Relaxed structures from a DFT study of the reaction O-H* + InMe3 → O-InMe2* + CH4 (first ligand exchange) on hydroxylated monoclinic HfO2(-111), with 2.3 terminal OH and 2.3 bridging OH per nm²

They can include metastable forms and reference structures, such as a clean host or a free molecule. Learned potentials proposed many of the starting structures, and made any amorphous part.

A slab (C3H21Hf36InO78), relaxed in r2SCAN+rVV10 with the first 45 atoms held:
139
Lattice="11.8704 0 0 -4.9449 11.0328 0 0 0 27.5" pbc="T T F"
H 5.751 0.775 6.004
H 0.148 4.439 6
H 6.411 8.122 6.001
O 6.536 0.742 6.556
O 0.933 4.409 6.553
O 7.196 8.091 6.554
H 7.313 2.317 6.789
H 1.708 5.995 6.787
H -3.897 9.674 6.787
O 7.827 3.063 7.194
O 2.221 6.74 7.193
O -3.384 10.418 7.194
O 10.59 0.437 7.717
O 4.985 4.115 7.717
O -0.62 7.793 7.717
O 4.18 0.523 7.891
O -1.425 4.201 7.891
O 4.84 7.878 7.891
O 1.743 1.992 8.309
Hf 9.5 2.307 8.263
O 8.008 5.67 8.308
Hf 3.895 5.984 8.263
O 2.403 9.348 8.307
Hf -1.71 9.662 8.263
Hf 6.26 0.164 8.485
O 8.253 0.694 8.528
Hf 3.756 2.563 8.468
Hf 0.655 3.841 8.484
O 2.648 4.372 8.528
Hf -1.849 6.241 8.467
Hf 6.92 7.519 8.484
O -2.957 8.05 8.527
Hf 4.416 9.918 8.467
Hf 0.508 0.409 8.787
Hf 6.774 4.087 8.787
Hf 1.168 7.764 8.787
O 5.817 2.115 9.188
O 0.213 5.793 9.187
O 6.478 9.47 9.187
O -0.555 2.245 9.378
O 5.71 5.923 9.378
O 0.105 9.6 9.378
O 8.502 3.201 9.728
O 2.897 6.879 9.728
O -2.708 10.556 9.728
O 3.703 2.772 10.44
O -1.906 6.445 10.432
O 4.361 10.124 10.433
O 6.611 0.163 10.793
O 1.012 3.821 10.793
O 7.275 7.503 10.783
O 0.204 0.299 10.938
O 6.471 3.973 10.943
O 0.862 7.657 10.941
Hf 5.484 1.983 11.306
Hf -0.111 5.655 11.294
Hf 6.155 9.331 11.293
Hf -0.269 2.276 11.545
Hf 5.999 5.955 11.544
O 4.219 0.415 11.606
O -1.381 4.09 11.608
O 4.886 7.769 11.607
Hf 0.387 9.642 11.565
O 9.618 1.682 11.672
Hf 8.514 3.498 11.749
O 4.026 5.355 11.682
Hf 2.907 7.172 11.743
O -1.582 9.035 11.685
Hf -2.696 10.846 11.758
Hf 8.361 0.118 11.979
Hf 2.763 3.793 11.998
Hf -2.849 7.473 11.982
O 8.041 5.47 12.349
O 2.428 9.157 12.331
O 1.766 1.788 12.359
O 7.228 1.953 12.538
O 1.635 5.629 12.496
O -3.972 9.305 12.501
O -1.06 6.675 12.84
O 5.21 10.36 12.844
O 4.55 2.982 12.882
O -0.302 2.523 13.577
O 6.005 6.231 13.567
O 0.384 9.935 13.599
O 8.813 3.524 13.913
O 3.206 7.214 13.896
O -2.391 10.864 13.941
O 2.412 3.665 14.084
O -3.181 7.333 14.08
O 3.092 11.02 14.08
Hf 1.464 1.676 14.499
Hf 7.742 5.364 14.504
Hf 2.139 9.026 14.469
O -0.012 5.06 14.737
O 6.266 8.753 14.734
Hf 7.595 1.933 14.769
Hf 1.987 5.611 14.788
Hf -1.11 6.883 14.803
Hf -3.608 9.278 14.806
Hf 5.162 10.563 14.806
O 5.608 1.396 14.881
Hf 4.483 3.226 14.86
O 0.24 0.095 15.005
Hf -1.257 3.472 15.043
O 6.522 3.774 14.982
Hf 5.009 7.157 15.02
O 0.902 7.443 14.956
Hf -0.603 10.818 15.136
O 4.058 5.275 15.344
O 9.624 1.573 15.439
O -1.53 8.891 15.393
O 3.236 1.674 15.522
O -2.345 5.335 15.575
O 3.934 9.019 15.555
O 0.417 2.713 16.099
O 6.678 6.388 16.096
O 1.163 9.981 16.066
H 0.934 3.463 16.494
H 7.194 7.128 16.509
H 1.703 10.668 16.5
O 1.714 5.039 16.719
O -3.894 8.709 16.734
O 7.324 1.36 16.804
H 3.256 0.022 17.252
H 8.156 1.325 17.289
H 5.374 4.117 17.25
H 2.5 5.004 17.273
H -3.115 8.703 17.297
H 3.749 3.327 17.374
C 4.735 3.45 17.835
H -0.497 9.897 17.952
C -0.873 10.919 17.98
In 5.591 1.496 18.292
H 4.557 3.972 18.78
H 3.521 0 18.922
H 7.354 0.122 19.887
C 6.9 1.11 19.979
H 7.695 1.856 20.028
H 6.35 1.141 20.92

A slab (C3H21Hf36InO78), relaxed in r2SCAN+rVV10 with the first 45 atoms held:
139
Lattice="11.8704 0 0 -4.9449 11.0328 0 0 0 27.5" pbc="T T F"
H 5.751 0.775 6.004
H 0.148 4.439 6
H 6.411 8.122 6.001
O 6.536 0.742 6.556
O 0.933 4.409 6.553
O 7.196 8.091 6.554
H 7.313 2.317 6.789
H 1.708 5.995 6.787
H -3.897 9.674 6.787
O 7.827 3.063 7.194
O 2.221 6.74 7.193
O -3.384 10.418 7.194
O 10.59 0.437 7.717
O 4.985 4.115 7.717
O -0.62 7.793 7.717
O 4.18 0.523 7.891
O -1.425 4.201 7.891
O 4.84 7.878 7.891
O 1.743 1.992 8.309
Hf 9.5 2.307 8.263
O 8.008 5.67 8.308
Hf 3.895 5.984 8.263
O 2.403 9.348 8.307
Hf -1.71 9.662 8.263
Hf 6.26 0.164 8.485
O 8.253 0.694 8.528
Hf 3.756 2.563 8.468
Hf 0.655 3.841 8.484
O 2.648 4.372 8.528
Hf -1.849 6.241 8.467
Hf 6.92 7.519 8.484
O -2.957 8.05 8.527
Hf 4.416 9.918 8.467
Hf 0.508 0.409 8.787
Hf 6.774 4.087 8.787
Hf 1.168 7.764 8.787
O 5.817 2.115 9.188
O 0.213 5.793 9.187
O 6.478 9.47 9.187
O -0.555 2.245 9.378
O 5.71 5.923 9.378
O 0.105 9.6 9.378
O 8.502 3.201 9.728
O 2.897 6.879 9.728
O -2.708 10.556 9.728
O 3.698 2.77 10.436
O -1.903 6.436 10.433
O 4.361 10.121 10.434
O 6.61 0.147 10.789
O 1.012 3.827 10.791
O 7.274 7.518 10.792
O 0.206 0.292 10.939
O 6.465 3.98 10.944
O 0.864 7.652 10.939
Hf 5.49 1.985 11.301
Hf -0.104 5.649 11.294
Hf 6.144 9.332 11.291
Hf -0.27 2.276 11.545
Hf 0.388 9.629 11.546
O 4.223 0.41 11.606
O -1.376 4.091 11.62
Hf 5.993 5.963 11.579
O 4.879 7.772 11.599
O 9.625 1.681 11.671
O 4.024 5.358 11.697
O -1.597 9.033 11.672
Hf -2.692 10.858 11.741
Hf 8.508 3.502 11.754
Hf 2.913 7.174 11.759
Hf 8.359 0.124 11.978
Hf 2.763 3.788 11.997
Hf -2.847 7.455 11.974
O 1.765 1.79 12.348
O 8.032 5.478 12.343
O 2.424 9.151 12.351
O 7.236 1.957 12.496
O 1.64 5.63 12.51
O -3.982 9.305 12.542
O -1.049 6.682 12.838
O 5.221 10.356 12.85
O 4.537 2.981 12.861
O -0.292 2.507 13.578
O 5.993 6.276 13.597
O 0.357 9.873 13.58
O 8.809 3.524 13.917
O -2.405 10.872 13.893
O 3.204 7.227 13.954
O 2.397 3.632 14.089
O -3.163 7.337 14.075
O 3.078 11.03 14.057
Hf 1.467 1.68 14.508
Hf 7.704 5.374 14.52
Hf 2.13 9.043 14.501
O -0.01 5.064 14.713
Hf -3.616 9.291 14.705
O 5.598 1.371 14.758
Hf 7.592 1.926 14.79
Hf 4.483 3.191 14.842
Hf 1.997 5.604 14.782
Hf -1.103 6.873 14.799
O 6.273 8.758 14.845
Hf 5.155 10.586 14.808
O 0.271 0.075 15.049
Hf -1.264 3.473 15.029
O 6.508 3.752 14.968
O 0.893 7.452 15.005
Hf -0.604 10.819 15.047
Hf 4.998 7.154 15.17
O 4.06 5.206 15.288
O 9.666 1.569 15.408
O -1.614 8.938 15.449
O 3.916 9.096 15.534
O 3.244 1.62 15.565
O -2.333 5.345 15.576
O 0.416 2.717 16.095
O 6.725 6.324 16.073
O 1.069 10.06 16.104
H 0.933 3.464 16.494
H 1.588 10.804 16.505
H 7.485 7.576 16.626
O 7.326 1.34 16.726
O 1.704 5.038 16.714
O 7.98 8.463 16.766
H 3.306 7.27 17.136
H -3.059 8.274 17.215
H 8.128 1.292 17.253
H 5.588 2.847 17.259
H 2.467 5.05 17.299
H 3.914 3.52 17.406
C 4.222 7.198 17.737
C 4.932 3.531 17.809
In 5.786 5.534 17.906
H 4.59 8.215 17.889
H 3.818 6.893 18.713
H 4.856 3.098 18.809
H 8.316 5.932 18.821
C 7.348 6.158 19.275
H 7.29 7.232 19.457
H 7.296 5.639 20.232

A slab (C3H21Hf36InO78), relaxed in r2SCAN+rVV10 with the first 45 atoms held:
139
Lattice="11.8704 0 0 -4.9449 11.0328 0 0 0 27.5" pbc="T T F"
H 5.751 0.775 6.004
H 0.148 4.439 6
H 6.411 8.122 6.001
O 6.536 0.742 6.556
O 0.933 4.409 6.553
O 7.196 8.091 6.554
H 7.313 2.317 6.789
H 1.708 5.995 6.787
H -3.897 9.674 6.787
O 7.827 3.063 7.194
O 2.221 6.74 7.193
O -3.384 10.418 7.194
O 10.59 0.437 7.717
O 4.985 4.115 7.717
O -0.62 7.793 7.717
O 4.18 0.523 7.891
O -1.425 4.201 7.891
O 4.84 7.878 7.891
O 1.743 1.992 8.309
Hf 9.5 2.307 8.263
O 8.008 5.67 8.308
Hf 3.895 5.984 8.263
O 2.403 9.348 8.307
Hf -1.71 9.662 8.263
Hf 6.26 0.164 8.485
O 8.253 0.694 8.528
Hf 3.756 2.563 8.468
Hf 0.655 3.841 8.484
O 2.648 4.372 8.528
Hf -1.849 6.241 8.467
Hf 6.92 7.519 8.484
O -2.957 8.05 8.527
Hf 4.416 9.918 8.467
Hf 0.508 0.409 8.787
Hf 6.774 4.087 8.787
Hf 1.168 7.764 8.787
O 5.817 2.115 9.188
O 0.213 5.793 9.187
O 6.478 9.47 9.187
O -0.555 2.245 9.378
O 5.71 5.923 9.378
O 0.105 9.6 9.378
O 8.502 3.201 9.728
O 2.897 6.879 9.728
O -2.708 10.556 9.728
O 3.705 2.769 10.434
O -1.907 6.441 10.43
O 4.359 10.127 10.437
O 6.622 0.155 10.795
O 1.005 3.824 10.793
O 7.272 7.505 10.783
O 0.2 0.304 10.946
O 6.473 3.973 10.942
O 0.865 7.655 10.936
Hf 5.493 1.978 11.29
Hf -0.112 5.653 11.292
Hf 6.15 9.336 11.299
Hf 5.998 5.955 11.541
Hf 0.392 9.634 11.541
O 4.227 0.414 11.603
Hf -0.275 2.283 11.597
O -1.383 4.091 11.609
O 4.882 7.765 11.608
O 9.618 1.678 11.698
O 4.023 5.351 11.677
Hf 2.907 7.163 11.75
O -1.581 9.04 11.674
Hf -2.702 10.855 11.746
Hf 8.524 3.502 11.753
Hf 8.37 0.104 11.997
Hf 2.751 3.795 11.981
Hf -2.849 7.481 11.971
O 1.775 1.801 12.341
O 8.035 5.474 12.347
O 2.431 9.139 12.352
O 7.237 1.957 12.532
O 1.625 5.625 12.502
O -3.975 9.313 12.492
O 4.554 2.982 12.85
O -1.051 6.683 12.836
O 5.197 10.336 12.865
O -0.286 2.545 13.626
O 5.983 6.223 13.569
O 0.395 9.915 13.573
O 8.829 3.548 13.949
O 3.197 7.18 13.913
O -2.388 10.874 13.905
O 2.437 3.668 14.075
O -3.182 7.362 14.053
O 3.069 10.999 14.103
Hf 1.461 1.681 14.483
Hf 7.736 5.374 14.497
Hf 2.137 9.014 14.491
Hf 7.618 1.953 14.728
O 5.627 1.401 14.839
Hf 4.493 3.214 14.804
O -0.017 5.073 14.797
Hf 1.98 5.593 14.815
Hf -1.112 6.908 14.792
O 6.259 8.736 14.767
Hf -3.617 9.282 14.795
Hf 5.156 10.544 14.843
O 0.249 0.08 14.953
O 6.511 3.778 14.985
Hf 5.004 7.133 15.04
O 0.904 7.449 14.989
Hf -0.604 10.827 15.027
Hf -1.272 3.503 15.212
O 9.638 1.537 15.359
O 4.066 5.237 15.416
O -1.533 8.937 15.404
O -2.366 5.42 15.529
O 3.276 1.658 15.555
O 3.905 8.978 15.563
O 0.525 2.656 16.079
O 6.684 6.384 16.101
O 1.08 10.033 16.114
H 1.025 3.369 16.54
H 7.203 7.134 16.497
H 1.633 10.71 16.536
O -3.874 8.678 16.721
O 7.496 1.596 16.805
O 1.733 5.034 16.755
H 11.326 0.047 17.203
H -0.754 4.489 17.207
H 6.725 1.906 17.29
H 2.534 5.028 17.285
H -3.075 8.629 17.253
H 4.823 10.185 17.418
C -1.504 3.85 17.701
C 5.494 10.951 17.827
In 9.36 1.781 18.036
H 9.582 4.532 18.03
H -0.923 3.555 18.588
H 5.837 10.547 18.781
H 7.616 3.294 19.529
C 8.214 2.415 19.777
H 7.547 1.622 20.12
H 8.873 2.682 20.605

A slab (C3H21Hf36InO78), relaxed in r2SCAN+rVV10 with the first 45 atoms held:
139
Lattice="11.8704 0 0 -4.9449 11.0328 0 0 0 27.5" pbc="T T F"
H 5.751 0.775 6.004
H 0.148 4.439 6
H 6.411 8.122 6.001
O 6.536 0.742 6.556
O 0.933 4.409 6.553
O 7.196 8.091 6.554
H 7.313 2.317 6.789
H 1.708 5.995 6.787
H -3.897 9.674 6.787
O 7.827 3.063 7.194
O 2.221 6.74 7.193
O -3.384 10.418 7.194
O 10.59 0.437 7.717
O 4.985 4.115 7.717
O -0.62 7.793 7.717
O 4.18 0.523 7.891
O -1.425 4.201 7.891
O 4.84 7.878 7.891
O 1.743 1.992 8.309
Hf 9.5 2.307 8.263
O 8.008 5.67 8.308
Hf 3.895 5.984 8.263
O 2.403 9.348 8.307
Hf -1.71 9.662 8.263
Hf 6.26 0.164 8.485
O 8.253 0.694 8.528
Hf 3.756 2.563 8.468
Hf 0.655 3.841 8.484
O 2.648 4.372 8.528
Hf -1.849 6.241 8.467
Hf 6.92 7.519 8.484
O -2.957 8.05 8.527
Hf 4.416 9.918 8.467
Hf 0.508 0.409 8.787
Hf 6.774 4.087 8.787
Hf 1.168 7.764 8.787
O 5.817 2.116 9.188
O 0.213 5.793 9.187
O 6.478 9.47 9.187
O -0.556 2.245 9.378
O 5.71 5.923 9.378
O 0.104 9.6 9.378
O 8.502 3.201 9.728
O 2.897 6.879 9.728
O -2.708 10.556 9.728
O 3.702 2.77 10.44
O -1.906 6.445 10.431
O 4.361 10.124 10.433
O 6.611 0.163 10.793
O 1.012 3.82 10.792
O 7.275 7.503 10.783
O 0.204 0.299 10.938
O 6.472 3.972 10.943
O 0.862 7.657 10.941
Hf 5.484 1.982 11.305
Hf -0.111 5.655 11.293
Hf 6.155 9.331 11.293
Hf -0.269 2.276 11.545
Hf 5.999 5.954 11.544
O 4.219 0.415 11.606
O -1.381 4.089 11.607
O 4.886 7.769 11.607
Hf 0.386 9.642 11.569
O 9.617 1.682 11.671
Hf 8.514 3.498 11.749
O 4.026 5.354 11.681
Hf 2.907 7.172 11.743
O -1.582 9.035 11.686
Hf -2.695 10.846 11.758
Hf 8.361 0.117 11.978
Hf 2.762 3.793 11.997
Hf -2.849 7.472 11.982
O 8.041 5.47 12.349
O 2.428 9.157 12.33
O 1.766 1.787 12.359
O 7.228 1.952 12.538
O 1.635 5.63 12.495
O -3.972 9.306 12.501
O -1.061 6.674 12.839
O 5.211 10.361 12.843
O 4.551 2.983 12.881
O -0.303 2.522 13.577
O 6.003 6.229 13.567
O 0.384 9.936 13.604
O 8.813 3.523 13.912
O 3.206 7.213 13.896
O -2.389 10.864 13.946
O 2.411 3.667 14.081
O -3.182 7.331 14.079
O 3.093 11.02 14.079
Hf 1.464 1.676 14.498
Hf 7.741 5.363 14.504
Hf 2.139 9.025 14.467
O -0.012 5.059 14.735
O 6.267 8.752 14.731
Hf 7.596 1.933 14.768
Hf 1.986 5.611 14.788
Hf -1.111 6.883 14.802
Hf -3.606 9.277 14.805
Hf 5.163 10.562 14.805
O 5.608 1.397 14.887
Hf 4.482 3.228 14.857
O 0.24 0.094 15.005
Hf -1.257 3.471 15.043
O 6.523 3.773 14.983
Hf 5.009 7.157 15.02
O 0.902 7.442 14.953
Hf -0.604 10.821 15.15
O 4.057 5.275 15.347
O 9.623 1.573 15.44
O -1.53 8.886 15.39
O 3.235 1.682 15.519
O -2.345 5.334 15.575
O 3.935 9.018 15.554
O 0.416 2.713 16.1
O 6.678 6.388 16.095
O 1.171 9.975 16.066
H 0.933 3.462 16.495
H 7.195 7.128 16.507
H 1.715 10.661 16.498
O 1.711 5.042 16.719
O -3.896 8.707 16.732
O 7.322 1.356 16.802
H -1.768 11.03 17.219
H 8.15 1.322 17.294
H 5.372 4.107 17.255
H 2.496 5.011 17.275
H -3.117 8.7 17.297
H 3.739 3.341 17.387
C 4.731 3.441 17.839
H -0.559 9.875 17.895
C -0.921 10.902 17.913
In 5.563 1.47 18.253
H 4.575 3.951 18.793
H 3.505 0.002 18.87
H 2.284 11.017 19.848
C 6.826 0.994 19.951
H 7.659 1.695 20.022
H 6.267 1.039 20.886

A slab (C2H17Hf36InO78), relaxed in r2SCAN+rVV10 with the first 45 atoms held:
134
Lattice="11.8704 0 0 -4.9449 11.0328 0 0 0 27.5" pbc="T T F"
H 5.751 0.775 6.004
H 0.148 4.439 6
H 6.411 8.122 6.001
O 6.536 0.742 6.556
O 0.933 4.409 6.553
O 7.196 8.091 6.554
H 7.313 2.317 6.789
H 1.708 5.995 6.787
H -3.897 9.674 6.787
O 7.827 3.063 7.194
O 2.221 6.74 7.193
O -3.384 10.418 7.194
O 10.59 0.437 7.717
O 4.985 4.115 7.717
O -0.62 7.793 7.717
O 4.18 0.523 7.891
O -1.425 4.201 7.891
O 4.84 7.878 7.891
O 1.743 1.992 8.309
Hf 9.5 2.307 8.263
O 8.008 5.67 8.308
Hf 3.895 5.984 8.263
O 2.403 9.348 8.307
Hf -1.71 9.662 8.263
Hf 6.26 0.164 8.485
O 8.253 0.694 8.528
Hf 3.756 2.563 8.468
Hf 0.655 3.841 8.484
O 2.648 4.372 8.528
Hf -1.849 6.241 8.467
Hf 6.92 7.519 8.484
O -2.957 8.05 8.527
Hf 4.416 9.918 8.467
Hf 0.508 0.409 8.787
Hf 6.774 4.087 8.787
Hf 1.168 7.764 8.787
O 5.817 2.115 9.188
O 0.213 5.793 9.187
O 6.478 9.47 9.187
O -0.555 2.245 9.378
O 5.71 5.923 9.378
O 0.105 9.6 9.378
O 8.502 3.201 9.728
O 2.897 6.879 9.728
O -2.708 10.556 9.728
O 3.703 2.774 10.435
O -1.906 6.445 10.433
O 4.359 10.124 10.436
O 6.618 0.157 10.786
O 1.008 3.823 10.79
O 7.273 7.504 10.785
O 0.204 0.299 10.939
O 6.471 3.974 10.941
O 0.865 7.656 10.939
Hf 5.49 1.977 11.293
Hf -0.113 5.655 11.295
Hf 6.153 9.332 11.294
Hf -0.27 2.274 11.547
Hf 5.996 5.955 11.546
Hf 0.396 9.636 11.544
O 4.223 0.414 11.593
O -1.382 4.089 11.615
O 4.884 7.769 11.614
O 9.618 1.681 11.681
Hf 8.512 3.496 11.75
O 4.023 5.357 11.69
O -1.579 9.036 11.687
Hf 2.904 7.181 11.76
Hf -2.695 10.85 11.757
Hf 8.358 0.111 11.992
Hf 2.756 3.795 11.986
Hf -2.849 7.475 11.983
O 1.772 1.792 12.356
O 8.036 5.472 12.353
O 2.424 9.157 12.358
O 7.227 1.951 12.529
O 1.631 5.63 12.499
O -3.974 9.306 12.502
O -1.06 6.677 12.842
O 5.209 10.36 12.846
O 4.549 2.978 12.859
O -0.282 2.526 13.577
O 5.99 6.225 13.574
O 0.388 9.95 13.567
O 8.811 3.524 13.918
O 3.202 7.2 13.926
O -2.399 10.875 13.93
O 8.041 0 14.099
O 2.424 3.664 14.079
O -3.181 7.338 14.08
Hf 1.48 1.675 14.509
Hf 7.739 5.372 14.509
Hf 2.107 9.06 14.55
O -0.008 5.063 14.735
O 6.257 8.749 14.738
Hf 7.601 1.95 14.781
Hf 4.493 3.22 14.817
Hf 1.989 5.606 14.795
Hf -1.112 6.884 14.805
Hf -3.613 9.285 14.803
Hf 5.162 10.561 14.808
O 5.627 1.418 14.879
O 0.243 0.096 15.008
Hf -1.247 3.47 15.035
O 6.511 3.791 14.972
Hf 5.004 7.15 15.034
O 0.895 7.433 14.97
Hf -0.566 10.8 15.079
O 9.661 1.572 15.425
O 4.061 5.244 15.412
O -1.555 8.908 15.409
O 3.259 1.676 15.56
O -2.34 5.339 15.574
O 3.929 9.021 15.579
O 0.423 2.715 16.1
O 6.686 6.395 16.098
O 1.066 9.995 16.053
H 0.938 3.464 16.499
H 7.197 7.148 16.498
O 1.698 5.034 16.731
O 7.958 8.701 16.733
O 7.468 1.61 16.866
H 8.386 1.603 17.167
H 2.492 4.991 17.269
H -3.123 8.654 17.279
H 4.118 1.325 17.829
In 1.556 10.952 17.902
H 4.081 9.986 18.098
H -1.12 10.691 18.358
C 4.499 0.516 18.453
C 3.27 10.047 18.824
H 3.032 9.035 19.151
H 4.463 0.844 19.492
H 3.6 10.623 19.688

A slab (C2H17Hf36InO78), relaxed in r2SCAN+rVV10 with the first 45 atoms held:
134
Lattice="11.8704 0 0 -4.9449 11.0328 0 0 0 27.5" pbc="T T F"
H 5.751 0.775 6.004
H 0.148 4.439 6
H 6.411 8.122 6.001
O 6.536 0.742 6.556
O 0.933 4.409 6.553
O 7.196 8.091 6.554
H 7.313 2.317 6.789
H 1.708 5.995 6.787
H -3.897 9.674 6.787
O 7.827 3.063 7.194
O 2.221 6.74 7.193
O -3.384 10.418 7.194
O 10.59 0.437 7.717
O 4.985 4.115 7.717
O -0.62 7.793 7.717
O 4.18 0.523 7.891
O -1.425 4.201 7.891
O 4.84 7.878 7.891
O 1.743 1.992 8.309
Hf 9.5 2.307 8.263
O 8.008 5.67 8.308
Hf 3.895 5.984 8.263
O 2.403 9.348 8.307
Hf -1.71 9.662 8.263
Hf 6.26 0.164 8.485
O 8.253 0.694 8.528
Hf 3.756 2.563 8.468
Hf 0.655 3.841 8.484
O 2.648 4.372 8.528
Hf -1.849 6.241 8.467
Hf 6.92 7.519 8.484
O -2.957 8.05 8.527
Hf 4.416 9.918 8.467
Hf 0.508 0.409 8.787
Hf 6.774 4.087 8.787
Hf 1.168 7.764 8.787
O 5.817 2.115 9.188
O 0.213 5.793 9.187
O 6.478 9.47 9.187
O -0.555 2.245 9.378
O 5.71 5.923 9.378
O 0.105 9.6 9.378
O 8.502 3.201 9.728
O 2.897 6.879 9.728
O -2.708 10.556 9.728
O 3.699 2.767 10.433
O -1.906 6.448 10.435
O 4.363 10.129 10.435
O 6.613 0.145 10.789
O 1.008 3.827 10.785
O 7.278 7.512 10.786
O 0.205 0.297 10.941
O 6.47 3.978 10.939
O 0.864 7.654 10.939
Hf 5.492 1.977 11.295
Hf -0.113 5.655 11.295
Hf 6.15 9.332 11.293
Hf -0.269 2.278 11.546
Hf 6.001 5.958 11.543
Hf 0.391 9.629 11.547
O 4.224 0.411 11.615
O -1.382 4.092 11.613
O 4.883 7.769 11.593
O 9.628 1.679 11.69
O 4.026 5.359 11.686
O -1.592 9.036 11.681
Hf -2.698 10.852 11.749
Hf 8.51 3.503 11.76
Hf 2.911 7.172 11.757
Hf 8.361 0.117 11.986
Hf 2.756 3.798 11.983
Hf -2.852 7.466 11.992
O 1.771 1.794 12.353
O 8.03 5.48 12.357
O 2.432 9.147 12.357
O 7.236 1.951 12.499
O 1.631 5.629 12.502
O -3.982 9.307 12.527
O 4.545 3 12.843
O -1.056 6.681 12.848
O 5.208 10.332 12.859
O -0.275 2.549 13.573
O 5.993 6.273 13.566
O 0.379 9.881 13.577
O 8.807 3.522 13.925
O 3.206 7.197 13.93
O -2.399 10.88 13.918
O 2.424 3.661 14.08
O -3.17 7.355 14.1
O 3.084 11.018 14.08
Hf 1.473 1.694 14.508
Hf 7.712 5.382 14.549
Hf 2.141 9.029 14.51
O 5.597 1.385 14.735
O -0.008 5.071 14.739
Hf 7.594 1.929 14.795
Hf 4.493 3.207 14.805
Hf 1.992 5.608 14.804
Hf -1.105 6.883 14.811
Hf -3.61 9.307 14.779
Hf 5.153 10.575 14.817
O 6.288 8.774 14.878
O 0.244 0.114 14.969
Hf -1.261 3.472 15.033
O 6.5 3.755 14.969
O 0.903 7.451 15.01
Hf -0.587 10.825 15.035
Hf 5.039 7.123 15.079
O 9.666 1.567 15.412
O 4.051 5.231 15.408
O -1.549 8.927 15.426
O 3.265 1.661 15.574
O -2.338 5.343 15.579
O 3.92 9.03 15.562
O 0.42 2.717 16.097
O 6.671 6.32 16.052
O 1.083 10.07 16.102
H 0.932 3.47 16.498
H 1.598 10.819 16.5
O 7.303 1.359 16.732
O 1.694 5.022 16.733
O -3.742 8.978 16.865
H -2.823 8.977 17.162
H 8.098 1.315 17.27
H 2.483 4.973 17.278
In 7.189 7.27 17.897
H 4.843 8.719 17.87
H 4.507 7.044 18.341
H 8.982 5.309 18.399
H -2.043 6.858 18.443
C 5.199 7.881 18.47
C 8.922 6.336 18.758
H 5.163 8.175 19.519
H 8.884 6.334 19.847

A slab (C2H17Hf36InO78), relaxed in r2SCAN+rVV10 with the first 45 atoms held:
134
Lattice="11.8704 0 0 -4.9449 11.0328 0 0 0 27.5" pbc="T T F"
H 5.751 0.775 6.004
H 0.148 4.439 6
H 6.411 8.122 6.001
O 6.536 0.742 6.556
O 0.933 4.409 6.553
O 7.196 8.091 6.554
H 7.313 2.317 6.789
H 1.708 5.995 6.787
H -3.897 9.674 6.787
O 7.827 3.063 7.194
O 2.221 6.74 7.193
O -3.384 10.418 7.194
O 10.59 0.437 7.717
O 4.985 4.115 7.717
O -0.62 7.793 7.717
O 4.18 0.523 7.891
O -1.425 4.201 7.891
O 4.84 7.878 7.891
O 1.743 1.992 8.309
Hf 9.5 2.307 8.263
O 8.008 5.67 8.308
Hf 3.895 5.984 8.263
O 2.403 9.348 8.307
Hf -1.71 9.662 8.263
Hf 6.26 0.164 8.485
O 8.253 0.694 8.528
Hf 3.756 2.563 8.468
Hf 0.655 3.841 8.484
O 2.648 4.372 8.528
Hf -1.849 6.241 8.467
Hf 6.92 7.519 8.484
O -2.957 8.05 8.527
Hf 4.416 9.918 8.467
Hf 0.508 0.409 8.787
Hf 6.774 4.087 8.787
Hf 1.168 7.764 8.787
O 5.817 2.115 9.188
O 0.213 5.793 9.187
O 6.478 9.47 9.187
O -0.555 2.245 9.378
O 5.71 5.923 9.378
O 0.105 9.6 9.378
O 8.502 3.201 9.728
O 2.897 6.879 9.728
O -2.708 10.556 9.728
O 3.703 2.774 10.435
O -1.906 6.445 10.433
O 4.359 10.124 10.435
O 6.618 0.157 10.786
O 1.008 3.823 10.79
O 7.273 7.504 10.785
O 0.204 0.299 10.939
O 6.471 3.974 10.941
O 0.865 7.656 10.939
Hf 5.49 1.977 11.293
Hf -0.113 5.655 11.295
Hf 6.153 9.332 11.295
Hf -0.27 2.274 11.547
Hf 5.996 5.955 11.546
Hf 0.396 9.636 11.545
O 4.223 0.414 11.593
O -1.382 4.089 11.614
O 4.884 7.769 11.613
O 9.619 1.681 11.68
Hf 8.513 3.496 11.749
O 4.023 5.357 11.689
O -1.579 9.036 11.687
Hf 2.904 7.181 11.761
Hf -2.694 10.85 11.757
Hf 8.358 0.111 11.992
Hf 2.756 3.795 11.986
Hf -2.85 7.475 11.983
O 1.772 1.792 12.356
O 8.036 5.471 12.353
O 2.424 9.158 12.358
O 7.228 1.951 12.527
O 1.631 5.63 12.499
O -3.974 9.306 12.502
O -1.06 6.677 12.843
O 5.209 10.359 12.848
O 4.548 2.977 12.858
O -0.282 2.526 13.577
O 5.991 6.226 13.573
O 0.387 9.949 13.569
O 8.812 3.524 13.917
O 3.202 7.201 13.926
O -2.399 10.874 13.93
O 8.04 0 14.1
O 2.424 3.663 14.078
O -3.182 7.337 14.079
Hf 1.481 1.674 14.509
Hf 7.739 5.371 14.508
Hf 2.106 9.061 14.552
O -0.008 5.063 14.735
O 6.257 8.748 14.737
Hf 7.601 1.952 14.778
Hf 4.492 3.22 14.816
Hf 1.988 5.606 14.796
Hf -1.112 6.884 14.806
Hf -3.614 9.285 14.803
Hf 5.161 10.561 14.811
O 5.628 1.418 14.878
O 0.243 0.095 15.008
Hf -1.246 3.47 15.035
O 6.51 3.791 14.968
Hf 5.004 7.149 15.032
O 0.895 7.433 14.971
Hf -0.567 10.802 15.081
O 9.661 1.571 15.425
O 4.062 5.243 15.412
O -1.555 8.908 15.409
O 3.26 1.676 15.558
O -2.34 5.338 15.574
O 3.928 9.021 15.581
O 0.423 2.714 16.1
O 6.686 6.394 16.097
O 1.066 9.998 16.055
H 0.939 3.464 16.499
H 7.197 7.147 16.498
O 1.698 5.032 16.73
O 7.958 8.701 16.733
O 7.466 1.624 16.865
H 8.384 1.61 17.167
H 2.49 4.988 17.272
H -3.124 8.652 17.28
In 1.527 10.984 17.897
H 4.259 1.599 18.024
H -1.229 10.948 18.013
H 3.669 9.371 18.136
C 4.474 0.602 18.407
C 3.227 10.076 18.84
H 3.97 10.833 19.095
H 4.351 0.614 19.49
H 2.949 9.549 19.751
